{"formula": "orthorhombic Ge1 Si7 W4", "sg": "Amm2", "case": "neutral silicon monovacancy (V_Si) (site 3 of 5), vs. pure elements, 24 atoms/cell", "xc": "PBE", "defect formation energy [eV]": 2.14}
{"formula": "hexagonal B3 Re7", "sg": "P6_3mc", "case": "neutral rhenium monovacancy (V_Re) (site 3 of 3), supercell size: 40 atoms, chemical potential limit: Re-rich", "xc": "SevenNet-l3i5 (machine-learned potential)", "defect formation energy [eV]": 1.77}
{"formula": "trigonal Al1 In2 P3", "sg": "P3m1", "case": "neutral interstitial argon atom (Ar_i), vs. pure elements, 24 atoms/cell", "xc": "PBEsol", "defect formation energy [eV]": 4.08}
{"formula": "monoclinic Al2 As1 Ga1 Sb2", "sg": "Cm", "case": "neutral aluminum monovacancy (V_Al), vs. pure elements, 30 atoms/cell", "xc": "PBE", "remark": "doubtful: it includes the strain energy of another functional's geometry", "defect formation energy [eV]": 2.28}
{"formula": "Zn2SSe", "sg": "P3m1", "case": "neutral S vacancy (site 3 of 3), 36-atom cell, from the pure elements", "xc": "PBE", "defect formation energy [eV]": 3.56}
{"formula": "monoclinic Cu2 Ga2 S3 Se1", "sg": "C2", "case": "neutral copper monovacancy (V_Cu), vs. pure elements, 32 atoms/cell", "xc": "MACE-MPA-0 (machine-learned potential)", "defect formation energy [eV]": 0.44}
{"formula": "orthorhombic Al1 Ga1 In2 Sb4", "sg": "Pmm2", "case": "neutral antimony monovacancy (V_Sb) (next to 2 Al and 2 In), vs. pure elements, 32 atoms/cell", "xc": "PET-OMat-S (machine-learned potential)", "defect formation energy [eV]": 2.35}
{"formula": "HfZrS4", "sg": "P2/m", "case": "neutral S interstitial, 24-atom cell, from the pure elements", "xc": "r2SCAN+rVV10", "remark": "doubtful: it includes the strain energy of another functional's geometry", "defect formation energy [eV]": 1.39}